Calculated properties

thermal ALD of TiSi2 on Si/Ti-terminated C54-TiSi2(131) (axes a < b < c) from Ti(CH3)2Cp2, then SiHCl3, then H2 (doses: 10 Pa for 2 s then 100 Pa for 10 s then 100 Pa for 10 s, with 5 s purges) was studied in a mean-field microkinetic model on optB88-vdW//rev-vdW-DF2 (worse than guessing on published processes) (remark: this model missed its lab check; the model has no sink for the precursor's carbon, so any that stays limits growth; some by-products' volatility is assumed; etching, with solid TiC favoured; that may be false, as this functional puts deposition too far uphill; the amount may depend on the film's assumed reach; etching may be this functional's error), where its net per-cycle Si growth at 400 °C equals -9.6 atoms/nm² and its net per-cycle Ti growth at 400 °C equals -4.8 atoms/nm². thermal ALD of Ti5Si3 on Si/Ti-terminated Ti5Si3(0001) from Ti(N(CH3)2)2Cl2, then SiH4 (doses: 10 Pa for 2 s then 100 Pa for 10 s, with 5 s purges) was studied in a mean-field microkinetic model on optB88-vdW//rev-vdW-DF2 (worse than guessing on published processes) (remark: this model missed its lab check; growth from the precursor alone may be false; the model has no sink for the precursor's carbon, so any that stays limits growth; no growth of Ti5Si3; that may be false, as this functional puts deposition too far uphill), where its net per-cycle Si growth at 200 °C equals 0.067 atoms/nm² and its net per-cycle Ti growth at 200 °C equals 0.067 atoms/nm².